Calculated properties

crystal & system & functional & remark & result \\
\hline
2×1 reconstruction of the clean Si(001) surface & reaction AsH2C(CH3)3(g) → AsHC(CH3)3* + H* (dissociative adsorption) at neighbouring atoms of two dimers in one row (bare Si and bare Si), 2.36 nm² cell & HSE06-D3(BJ)//r²SCAN+rVV10 & not checked against measurements & adsorption energy before reaction (negative if bound) -1.75 eV \\
4H-SiC(0001) with a monolayer of OH (one on each top-layer Si) & etch step (*C)3Si(OH) + HF(g) → (*C)3SiF + H2O(g) (HF replacing OH), 0.98 nm² cell & HSE06-D3(BJ)//r²SCAN+rVV10 with a ωB97M-V cluster correction & not checked against measurements; on the hexagonally stacked one of this polytype's two terraces & reactant adsorption energy (negative if bound) -0.44 eV; ΔE (separated reactants → separated products) -0.13 eV; ΔE$_{rxn}$ from isolated reactants to adsorbed products (before desorption) -0.58 eV; desorption energy E$_{des}$ of the volatile product 0.45 eV \\
Ge(100)-(2×1):OH,H with one OH and one H per dimer and the OH groups aligned along one side of the row & reaction O-H* + AlCl3 → O-AlCl2* + HCl (first ligand exchange), 1.28 nm² cell & RPBE//r²SCAN+rVV10 & not checked against measurements & adsorption energy before reaction (negative if bound) -1.11 eV; ΔE$_{rxn}$ from the separated reactants to the separated products -0.43 eV; energy of reaction from isolated reactants to adsorbed products, before any product desorbs -0.20 eV; energy of desorption of the gaseous product -0.24 eV \\
low-cristobalite SiO$_{2}$(101) with 4.9 single silanol groups per square nanometre & reaction O-H* + B2H6 → O-B2H5* + H2 (first ligand exchange), 1.63 nm² cell & RPBE//r²SCAN+rVV10 & not checked against measurements & adsorption energy before reaction (negative if bound) 0.12 eV; reaction energy from separated reactants to separated products, best site found -0.53 eV \\
Si(001)-(2×1)-Cl surface & reaction PH3(g) + Cl* → PH2* + HCl(g) (exchange with a surface group; the two bonds swap partners) at a surface Ge atom next to Si, 2.36 nm² cell & ωB97M-V//r²SCAN+rVV10 with a CCSD(T) cluster correction & not checked against measurements & adsorption energy before reaction (negative if bound) -0.15 eV; ΔE$_{rxn}$ from the separated reactants to the separated products 0.10 eV; energy of reaction from isolated reactants to adsorbed products, before any product desorbs 0.37 eV \\
OH/NH-terminated β-Si$_{3}$N$_{4}$(0001) (6.0 OH/nm², 6.0 NH/nm²) & etch step (*N)2(*NH)SiF + HCl(g) → (*N)(*NH)SiClF + *NH (HCl breaking the Si-N back bond (to *N)), 1.50 nm² cell & r²SCAN+rVV10 & not checked against measurements; the surface is metastable, as it has a lower form & reactant adsorption energy (negative if bound) -0.30 eV; product energy relative to the separated reactants 1.10 eV; energy of reaction from isolated reactants to product at the most favorable site sampled 0.53 eV \\
amorphous HfO2 with 6.7 F per nm² & ligand transfer F* + SiCl2(CH3)2 → Cl* + SiFCl(CH3)2, which hands Cl to a top Hf atom (originally bonded to 5 F and 1 O), 1.19 nm² cell & ωB97M-V//r²SCAN+rVV10 & not checked against measurements; one patch of a glass that a learned potential made; the surface is metastable, as it has a lower form & adsorption energy before reaction (negative if bound) -1.06 eV; ΔE$_{rxn}$ (separated reactants → separated products) -0.23 eV; energy of reaction from the isolated reactants to the adsorbed products, without desorption -0.90 eV; ΔE$_{des}$ of the gaseous product 0.67 eV \\
hydroxylated monoclinic ZrO2(001), with 7.5 bridging OH per nm² & reaction O-H* + Ti(OiPr)4 → O-Ti(OiPr)3* + iPrOH (first ligand exchange), 1.07 nm² cell & ωB97M-V//r²SCAN+rVV10 & not checked against measurements & adsorption energy before reaction (negative if bound) -2.61 eV; ΔE$_{rxn}$ from the separated reactants to the separated products -1.13 eV; reaction energy from separated reactants to separated products, best site found -2.51 eV; energy of reaction from isolated reactants to adsorbed products, before any product desorbs -2.38 eV; energy of desorption of the gaseous product 1.24 eV \\